Formula & Symmetry & Case & Functional & Remark & Result \\
\hline
ordered Ba$_{0.75}$Sr$_{0.25}$(001) surface & Cmcm & 13.7 Å slab & HSE12s & - & computed band gap 0.00 eV \\
AlB2-type CrB$_2$ & - & Cr-site Sn (Sn$_\text{Cr}$), doped with 5.56% tin & DFT-PBEsol & doubtful & density of states within about 0.4 eV of the Fermi energy 0.608 states/eV per atom; near-E$_F$ spin polarization 24.43 %; net μ$_{spin}$ per cell 12.31 μ_B; highest spin magnetic moment among all atomic sites 1.284 μ_B \\
TiNb$_2$Ru$_4$Al & R$\bar{3}$m & neutral Ru monovacancy (V$_\text{Ru}$) (next to 3 Al, 4 Nb and 1 Ti), 32-atom simulation cell, with respect to the elemental phases & DFT-PBEsol & - & defect formation enthalpy ΔH$_f$ 1.79 eV \\
Zr3Hf2TiPd6 & Cmmm & - & DFT (r2SCAN) & - & E$_{form}$ -0.60 eV per atom \\
Y$_2$Cu$_2$Ga(010) surface & C2/c & 5.4 Å slab & r²SCAN+SOC & doubtful: it includes the strain energy of another functional's geometry & E$_{surf}$ 1.32 J m⁻² \\
CsGaO$_2$ & C2/m & - & mBJ & - & computed band gap 3.06 eV \\
SnAt$_2$ & - & Sn-site Al (Al$_\text{Sn}$) in a sheet, 1 in every 12 substituted & DFT-PBEsol & - & IP 4.27 eV \\
Zr5Te4 & I4/m & (101) surface, 3.6 Å film & DFT-PBEsol & - & E$_{surf}$ 1.22 J m⁻² \\
NbPdGa(110) surface & I4mm & 8.2 Å slab & DFT (r2SCAN) & - & density of states within about 0.2 eV of the Fermi energy 0.633 states/eV per atom \\
Na2FeBr4 & Cmmm & - & r²SCAN+rVV10 & - & E$_{form}$ -1.48 eV per atom \\
CaCo$_2$P$_2$(100) surface & P4/nmm & 15.4 Å slab & BEEF-vdW & doubtful: it includes the strain energy of another functional's geometry & E$_{surf}$ 1.07 J m⁻² \\
FePd4 & I4/m & - & DFT (r2SCAN) & - & C$_{13}$ 166.7 GPa; C$_{33}$ 218.3 GPa; C$_{44}$ 84.48 GPa; highest spin magnetic moment among all atomic sites 3.580 μ_B; Poisson's ratio (Voigt–Reuss–Hill average) 0.366; speed of sound (longitudinal, polycrystalline) 4.822 km/s \\
Mg6Sn5Bi & Immm & (001) surface, 7.2 Å film & DFT-PBEsol & doubtful & density of states within about 0.2 eV of the Fermi energy 0.486 states/eV per atom \\
RhTe$_6$I$_3$ & R$\bar{3}$c & Rh-site Ir (Ir$_\text{Rh}$), 1 in every 4 substituted & hybrid DFT (HSE06) & - & computed largest spacing between adjacent energy levels near the Fermi level 1.492 eV; computed gap between the highest occupied and lowest unoccupied levels 1.492 eV \\
Cs2PbZn2S4 & C2/m & (010) surface, 8.1 Å film & HSE03+SOC & doubtful: it includes the strain energy of another functional's geometry & E$_{surf}$ 0.25 J m⁻² \\
CaMgLa$_4$Se$_5$S & Pm & - & DFT (r2SCAN) & - & average distance from S to its 6 nearest neighbors 2.937 angstrom; average distance from Se to its 6 nearest neighbors 2.990 angstrom \\
Nb$_4$W$_5$ & I4/mmm & - & hybrid DFT (HSE06) & - & E$_{form}$ -0.04 eV per atom \\
Hf4Zr3C2N5 & I4mm & P substituting for N (site 5 of 5), 20% P & hybrid DFT (HSE06) & - & density of states within about 0.4 eV of the Fermi energy 0.233 states/eV per atom \\
Pd5Sn & Cmme & - & DFT (r2SCAN) & - & E$_{form}$ -0.36 eV per atom \\
PtNi$_2$CuAl$_2$(110) surface & P4mm & 4.1 Å slab & DFT-PBEsol & - & density of states within about 0.2 eV of the Fermi energy 0.733 states/eV per atom \\
AuTlS$_2$(100) surface & P4/mbm & 11.1 Å slab & hybrid DFT (HSE06) & - & E$_{surf}$ 0.12 J m⁻² \\
Zr$_3$Sn(111) surface & Pm$\bar{3}$m & 7.6 Å slab & v2-sregTM & - & density of states within about 0.2 eV of the Fermi energy 1.446 states/eV per atom \\
Cr$_3$PdN & Pm$\bar{3}$m & - & HISS & not the ground state; doubtful & density of states within about 0.4 eV of the Fermi energy 0.323 states/eV per atom \\
LaAgCdP$_2$ & P3m1 & Ag-site Co (Co$_\text{Ag}$), 1 in every 9 substituted & DFT (r2SCAN) & - & substitutional energy 0.29 eV \\